Calculations on a substitutional Sn atom in hexagonal close-packed Mg (substitution level 1/36) with r2SCAN+D3(BJ) yield a DOS near E_F (about ±0.4 eV) of 0.348 states/eV per atom.

With r2SCAN, we obtain for Fe-site Cr (site 2 of 3) in iron cobalt germanide (Fe2Co3Ge) (P-3m1) (substitution level 1/12) a DOS near E_F (about ±0.4 eV) of 0.267 states/eV per atom, a spin polarisation near the Fermi level of 31.63 %, a total spin magnetic moment of the cell of 63.93 Bohr magnetons and a maximum local spin moment of 3.165 Bohr magnetons.

Calculations on In-site Pd in rock-salt AsIn (substitution level 1/16) with r2SCAN yield a DOS near E_F (about ±0.4 eV) of 0.475 states/eV per atom.

With PBEsol, we obtain for yttrium iron cobalt boride (YFeCo3B) (P6/mmm) a DOS near E_F (about ±0.4 eV) of 0.917 states/eV per atom, a spin polarisation near the Fermi level of -28.90 % and a maximum local spin moment of 2.519 Bohr magnetons. As measured, it has an ordered moment of 1.1 μB (for Fe, 300 K, 6i site, neutron diffraction).

With r2SCAN+SOC, we obtain for a neutral C vacancy (next to 4 Nb and 2 Ta) in TaNb3C2 (Pmn21) (24-atom cell) a DOS near E_F (about ±0.4 eV) of 0.473 states/eV per atom.

With HSE06, we obtain for Ni-site Fe in CoNi2Al4 intermetallic (R-3m) (substitution level 1/8) a DOS near E_F (about ±0.4 eV) of 0.246 states/eV per atom.

Calculations on Sr-site La in strontium palladium copper arsenide (Sr2PdCuAs2) (P-6m2) (substitution level 1/8) with OFR2 (remark: doubtful) yield a DOS near E_F (about ±0.4 eV) of 0.208 states/eV per atom.

Calculations on a neutral C-site vacancy (site 5 of 6) in C6Nb3Si2W (P3m1) (36-atom host supercell) with PBEsol yield a DOS near E_F (about ±0.4 eV) of 0.476 states/eV per atom.

Calculations on a neutral Co-site vacancy (site 1 of 3) in Co4Ni3Ag intermetallic (P-4m2) (32-atom host supercell) with r2SCAN yield a DOS near E_F (about ±0.4 eV) of 0.955 states/eV per atom, a spin polarisation near the Fermi level of -70.79 %, a total spin magnetic moment of the cell of 35.89 Bohr magnetons and a maximum local spin moment of 2.061 Bohr magnetons.

Calculations on As5BiY6 (C2/m) with LDA yield a DOS near E_F (about ±0.4 eV) of 0.134 states/eV per atom.

Calculations on Ta-site Mo in TaCr2 intermetallic (Fd-3m) (dopant: Mo, 25%) with OFR2 yield a DOS near E_F (about ±0.4 eV) of 1.137 states/eV per atom.

With HSE06+D3(BJ), we obtain for BrNb2Pt2S7 (Cm) (two solute atoms far from each other) (remark: doubtful: the average over energy may be far from the value at the Fermi level itself, and can even change the other way) a DOS near E_F (about ±0.4 eV) of 0.256 states/eV per atom.

Calculations on a neutral Pt-site vacancy (site 2 of 3) in Pt5Cu3 intermetallic (R-3m) (32-atom host supercell) with r2SCAN yield a DOS near E_F (about ±0.4 eV) of 0.661 states/eV per atom.

Calculations on GeMoPt2Si2 (Pmc21) with r2SCAN+D3(BJ)-ATM+SOC yield a DOS near E_F (about ±0.4 eV) of 0.223 states/eV per atom.

With PBEsol, we obtain for Bi substituting for Ge in ZnGeAs2 (P-4m2) (1 in 8) a DOS near E_F (about ±0.4 eV) of 0.136 states/eV per atom.

With r2SCAN-L, we obtain for the neutral Ga self-interstitial in ordered In0.2Ga0.8P0.2Sb0.8 (R3m) (30-atom host supercell) a DOS near E_F (about ±0.4 eV) of 0.174 states/eV per atom.